First-principles data

* K$_3$OBr(100) surface (space group P4/mbm), slab thickness = 18.2 Å: SevenNet-0 (machine-learned potential) surface energy 0.19 J/m²
* HfZr3In4N8 (space group I4mm): PBEsol density of states within about 0.4 eV of the Fermi level 0.190 states/eV per atom, energy of mixing from HfInN2 and ZrInN2 in the P4/nmm structure -0.778 meV/atom
* BaMgAu$_2$Cd (space group C2): r²SCAN volume 25.5 Å³ per atom
* Nb$_5$Cr$_4$Fe(110) surface (space group P4/mmm), slab thickness = 4.3 Å: HSE03 work function 4.32 eV
* dicalcium manganate (space group Pbam): PBEsol+U largest spin moment on one atom 3.194 μB [expt.: Ca2MnO4 (K2NiF4 type): ordered moment = 2 μB (for Mn, neutron diffraction)]
* EuIr2 (space group Fd-3m): r²SCAN formation energy -0.63 eV per atom
* Co$_3$Si (space group I4/mmm), gallium on the silicon site, 1 of 8 replaced: PBEsol lattice constant a 3.544 Å, lattice constant c 6.596 Å, mean distance from the doped site to its 12 nearest neighbours 2.478 Å, change in volume per atom 0.844 %
* Sr$_2$InRh$_3$Sn$_4$ (space group P$\bar{4}$m2), neutral vacancy on the tin sublattice (site 2 of 3), 30-atom supercell, elemental reference states: r²SCAN+SOC (remark: doubtful: it includes the strain energy of another functional's geometry) formation energy 2.37 eV
* monoclinic zinc tungstate, manganese on the tungsten site, 1 of 4 replaced: HSE06 lattice constant a 4.659 Å, lattice constant b 5.699 Å, lattice constant c 4.933 Å, mean distance from the doped site to its 6 nearest neighbours 1.874 Å, change in volume per atom -1.173 %
* Sr$_3$Mg$_2$Al$_4$(010) surface (space group C2/m), slab thickness = 9.6 Å: PBEsol surface energy 0.74 J/m²
* HfTaFe$_4$ (space group F$\bar{4}$3m), zinc on the iron site, 1 of 16 replaced: r²SCAN (remark: doubtful) net spin moment of the cell 26.16 μB
* HfZr$_4$C$_4$N(110) surface (space group I4/mmm), slab thickness = 9.3 Å: optB88-vdW work function 3.92 eV
* GeBi$_2$S$_2$Te$_2$ (space group R3m), 2D form, number of layers: 1: HSE12s calculated band gap 1.20 eV
* Nb5Si3 (space group Fmmm), Ir substituting for Nb (site 1 of 3), 1 in 20: SevenNet-0 (machine-learned potential) substitution energy -0.40 eV
* rock-salt silver(I) bromide (space group Fm$\bar{3}$m), neutral vacancy on the silver sublattice, Br-rich environment, 32 atoms per supercell: PET-OMat-S (machine-learned potential) formation energy -0.86 eV
* YAuAgAl(110) surface (space group F$\bar{4}$3m), slab thickness = 9.5 Å: PBEsol calculated band gap 0.00 eV
* LaY4Al2 (space group R-3m): r²SCAN+SOC density of states within about 0.2 eV of the Fermi level 0.820 states/eV per atom
* Nb$_2$Pd(100) surface (space group Fmmm), slab thickness = 9.0 Å: r²SCAN mean distance to the nearest neighbour 2.735 Å, distance between the film's outermost nuclei 7.225 Å, shortest distance between two atoms 2.722 Å
* Sc$_2$HfRu$_3$ (space group P$\bar{3}$m1), neutral vacancy on the ruthenium sublattice (next to 3 Hf and 5 Sc), periodic cell with 36 atoms: r²SCAN density of states within about 0.4 eV of the Fermi level 0.583 states/eV per atom
* IrPt$_2$Al$_3$ (space group I4/mmm), neutral vacancy on the aluminum sublattice (next to 4 Al, 2 Ir and 6 Pt), periodic cell with 24 atoms: PBEsol density of states within about 0.4 eV of the Fermi level 0.225 states/eV per atom
* Mg$_4$ZnHg$_3$F$_8$ (space group R$\bar{3}$m): r²SCAN calculated band gap 0.00 eV
* CaCu8As4 (space group I4/m), neutral As-on-Cu antisite (9-fold site), 26-atom cell: r²SCAN mean outward shift of the defect site's first shell of neighbours 0.090 Å, largest shift of a host atom 0.295 Å
* Nb$_2$W$_3$Mo$_4$(11$\bar{2}$0) surface (space group P$\bar{3}$m1), slab thickness = 8.9 Å: HSE06 (remark: doubtful: it includes the strain energy of another functional's geometry) surface energy 3.30 J/m²
* AlGaGe4Sb2 (space group I-4): r²SCAN volume 26.2 Å³ per atom
* Rh$_2$Co(10$\bar{1}$0) surface (space group P$\bar{3}$m1), slab thickness = 9.1 Å: r²SCAN density of states within about 0.2 eV of the Fermi level 1.251 states/eV per atom, spin polarisation near the Fermi level -18.54 %, largest spin moment on one atom 2.219 μB
* Cu$_2$GeSeTe$_2$(100) surface (space group Imm2), slab thickness = 8.5 Å: rVV10 (remark: doubtful: it includes the strain energy of another functional's geometry) surface energy 0.49 J/m²
* CaAu$_2$GaAl(100) surface (space group P4/nmm), slab thickness = 6.5 Å: r²SCAN (remark: doubtful) density of states within about 0.2 eV of the Fermi level 0.417 states/eV per atom
* Au$_7$Sb$_3$ (space group P$\bar{1}$): PBEsol density of states within about 0.4 eV of the Fermi level 0.372 states/eV per atom
* InGa$_6$Sb$_7$ (space group R3m), neutral copper at an interstitial site, 42-atom supercell, elemental reference states: PET-OMAD-S+D3(BJ) (machine-learned potential) formation energy 1.05 eV
* Al5NP3As (space group Imm2), (100) surface, 7.5 Å film: PET-OMat-S (machine-learned potential) surface energy 0.77 J/m²
* TaWO4 (space group Cm), sheet, 2 layers: rVV10 work function 7.29 eV
* Ba$_3$CaLa$_2$Nb$_2$O$_{12}$ (space group Pm): PBEsol formation energy -3.12 eV per atom